{"formula": "tetragonal CaCo2SiPb", "sg": "No. 107", "xc": "r2SCAN", "computed bandgap [eV]": 0.00}
{"formula": "BaCuSn3", "sg": "I4mm", "case": "+1% biaxial strain in the (100) plane", "xc": "WC", "electronic DOS in a window of about ±0.2 eV centered on the Fermi energy [states/eV per atom]": 0.280}
{"formula": "trigonal Sc2CdGa3", "sg": "No. 156", "xc": "r2SCAN", "electronic DOS in a window of about ±0.2 eV centered on the Fermi energy [states/eV per atom]": 0.409, "direction-averaged ωp [eV]": 3.330, "in-plane Drude plasma frequency [eV]": 3.832, "intraband plasma frequency ωp (E ∥ c) [eV]": 1.976, "bulk resistivity × MFP, directional mean [10⁻¹⁶ Ω m²]": 21.31, "basal-plane ρλ [10⁻¹⁶ Ω m²]": 16.27}
{"formula": "stannite Ag2ZnGeS4", "experiment": "Ag2ZnGeS4 (phase not stated): formation enthalpy = -448.9 kJ/mol (298.15 K, from equilibrium with GeS, Ge and ZnS, extrapolated from about 500 K, EMF of galvanic cells)", "xc": "rSCAN", "remark": "doubtful: it includes the strain energy of another functional's geometry", "E_f [eV/atom]": -0.46}
{"formula": "cubic La3AlO", "sg": "No. 221", "case": "+1.12% shear strain between [110] and [001]", "xc": "mBEEF", "electronic DOS in a window of about ±0.2 eV centered on the Fermi energy [states/eV per atom]": 0.621, "total energy per atom referenced to zero strain [meV per atom]": 0.301, "shearing stress [GPa]": 0.361}
{"formula": "Hf2ZrTiN4", "sg": "Cmmm", "xc": "LAK", "remark": "doubtful: the k-mesh, or the interpolation on it, may be too coarse", "electronic DOS in a window of about ±0.2 eV centered on the Fermi energy [states/eV per atom]": 0.379}
{"formula": "hexagonal SnHgSe2", "sg": "No. 186", "xc": "LDA", "atomic volume [Å³/atom]": 27.5}
{"formula": "orthorhombic KNaAu2Te2", "sg": "No. 38", "xc": "HSE06", "atomic volume [Å³/atom]": 35.0}